Computed values

Task: estimate the r2SCAN+rVV10 result for the reaction Ga(CH3)3(g) + H* → Ga(CH3)2* + CH4(g) (exchange with a surface group; the two bonds swap partners) at a surface Ge atom on Ge(111) surface with H termination (1.25 nm² cell) (remark: not checked against measurements).
Answer: precursor-state adsorption energy before reaction (negative = bound) -0.41 eV, ΔE<sub>rxn</sub> from the separated reactants to the separated products -1.11 eV, energy of reaction from isolated reactants to adsorbed products, before any product desorbs -1.28 eV and ΔE<sub>des</sub> of the gaseous product 0.17 eV

Q: What does HSE06 on r2SCAN geometries give for an O atom (bonded to 2 In and 1 Ga; 3.66 Å from the defect) at an O vacancy (charge +2; the missing O was bonded to 2 In, 1 Ga and 1 Zn; nearest metals Ga at 2.0 Å, In at 2.1 Å, Zn at 2.2 Å, In at 2.2 Å and In at 3.4 Å) in amorphous phase of In-Ga-Zn-O with 3:2:1 cation stoichiometry (remark: such values missed their lab check; a learned potential made the glass)?
A: The ¹⁷O C_Q is 5.47 MHz.

Q: What does r2SCAN with HSE06 band edges + a polaron self-interaction correction give for scandium replacing hafnium in ordered Hf<sub>0.5</sub>Zr<sub>0.5</sub>O<sub>2</sub> (space group P2<sub>1</sub>) (an ordered alloy) (remark: a charge may not be stable; this method missed its lab check on levels)?
A: The ZPL position for electron capture by a center of charge 0 is 4.80 eV, the d<sub>FC</sub> (electron capture, initial charge state 0) is 1.12 eV, the average phonon energy for electron capture in charge state 0 is 53 meV, the lower bound to the Huang-Rhys S factor for electron capture at a centre in charge state 0 is 20.9, the classical barrier for nonradiative electron capture in the 0 charge state is 3.02 eV and the PL FWHM (300 K, electron capture, initial charge 0) is 0.65 eV.

Task: estimate the r2SCAN+rVV10 result for the reaction Ge-Ge + H2 → Ge-H + H-Ge of one molecule with one Ge-Ge bond in non-crystalline GeSe (at one 2.72 Å bond picked as typical, with the attacked Ge bonded to 2 Se and 1 Ge, and the leaving Ge to 2 Se and 2 Ge at angles of 114°, 115° and 127° to the bond, at the transition state) (remark: a learned potential made the glass).
Answer: Bader effective charge of the Ge being attacked 0.74 e, QTAIM charge of the leaving Ge atom 0.58 e, Bader charge on the attacking H atom of the molecule -0.27 e and QTAIM charge of the transferred H atom -0.05 e